Calculated properties

BaMgPdAl (R3m), (11-20) face, film thickness 4.5 Å
functional: mBEEF
remark: doubtful: it includes the strain energy of another functional's geometry
surface energy σ: 0.72 J/m2

LaYPS (R3m), (11-20) face, film thickness 4.0 Å
functional: HSEsol+SOC
remark: doubtful: it includes the strain energy of another functional's geometry
surface energy σ: 1.21 J/m2

Pd<sub>2</sub>NiSb<sub>6</sub> (P-31m), (10-10) face, film thickness 11.4 Å
functional: r²SCAN
surface energy σ: 0.72 J/m2

orthorhombic AgGaS<sub>2</sub>, (010) face, film thickness 4.0 Å
functional: DFT-LDA
remark: doubtful: it includes the strain energy of another functional's geometry
surface energy σ: 0.46 J/m2

ordered Mg<sub>0.5</sub>Cd<sub>0.5</sub>S<sub>0.5</sub>Se<sub>0.5</sub> (P3m1), (11-20) face, film thickness 10.4 Å
functional: mBEEF
remark: doubtful: it includes the strain energy of another functional's geometry
surface energy σ: 0.43 J/m2

HfCo<sub>2</sub>Ga<sub>5</sub> (I4/mmm), (100) face, film thickness 9.8 Å
functional: MACE-MPA-0 (machine-learned potential)
surface energy σ: 1.41 J/m2

L12 YbIn<sub>3</sub>, (111) face, film thickness 10.5 Å
functional: GGA-PBEsol
surface energy σ: 0.84 J/m2

SrRhGa (P4/nmm), (101) surface, 7.5 Å film
functional: HSE
remark: doubtful: it includes the strain energy of another functional's geometry
surface energy σ: 0.99 J/m2

ScZr<sub>2</sub>Fe (Pnma), (100) face, film thickness 9.4 Å
functional: GGA-PBEsol
surface energy σ: 1.86 J/m2

Ir<sub>3</sub>Si<sub>2</sub> (P-3m1), (11-20) face, film thickness 4.0 Å
functional: r²SCAN
surface energy σ: 2.50 J/m2

Ti2V3C4 (C2/m), (001) surface, 12.7 Å film
functional: HSE
remark: doubtful: it includes the strain energy of another functional's geometry
surface energy σ: 2.42 J/m2

MoPt<sub>3</sub> (I4/mmm), (100) face, film thickness 7.7 Å
functional: PET-MAD-S 1.6 (machine-learned potential)
surface energy σ: 2.41 J/m2

Hf<sub>2</sub>PdGe<sub>2</sub> (P4/mbm), (100) face, film thickness 9.8 Å
functional: HSE
remark: doubtful: it includes the strain energy of another functional's geometry
surface energy σ: 1.92 J/m2

MnIr<sub>5</sub> (Cmmm), (010) face, film thickness 5.7 Å
functional: SevenNet-l3i5 (machine-learned potential)
surface energy σ: 2.55 J/m2

Sr<sub>2</sub>Ga<sub>2</sub>Al (C2/m), (010) face, film thickness 6.9 Å
functional: HSE
remark: doubtful: it includes the strain energy of another functional's geometry
surface energy σ: 0.79 J/m2

NiYb (Pnma), (010) face, film thickness 7.8 Å
functional: HSE
remark: doubtful: it includes the strain energy of another functional's geometry
surface energy σ: 1.03 J/m2

PdGaO<sub>2</sub> (R-3m), (11-20) face, film thickness 5.9 Å
functional: HSE
remark: doubtful: it includes the strain energy of another functional's geometry
surface energy σ: 1.17 J/m2

NaAuC<sub>2</sub> (P4/mmm), (110) face, film thickness 5.3 Å
functional: HSE
surface energy σ: 0.15 J/m2

Ca<sub>3</sub>Mg<sub>4</sub>Sc (P4/mmm), (110) face, film thickness 13.4 Å
functional: r2SCAN+D3(BJ)
surface energy σ: 0.84 J/m2

BaTaSe<sub>3</sub> (P6<sub>3</sub>/mmc), (10-10) face, film thickness 12.3 Å
functional: GAM
remark: doubtful: it includes the strain energy of another functional's geometry
surface energy σ: 0.17 J/m2

ZnIn<sub>2</sub>GeN<sub>4</sub> (I-42m), (100) face, film thickness 7.1 Å
functional: GGA-PBEsol
surface energy σ: 2.45 J/m2

Nb<sub>2</sub>CuAl<sub>3</sub> (P6<sub>3</sub>/mmc), (10-10) face, film thickness 4.4 Å
functional: GGA-PBEsol
surface energy σ: 2.23 J/m2

YSc<sub>4</sub>N<sub>5</sub> (I4/m), (100) face, film thickness 10.8 Å
functional: GGA-PBEsol
surface energy σ: 1.72 J/m2

MgScCu<sub>2</sub>Ga<sub>2</sub> (P-3m1), (11-20) face, film thickness 8.5 Å
functional: vdW-DF3-opt1
remark: doubtful: it includes the strain energy of another functional's geometry
surface energy σ: 1.52 J/m2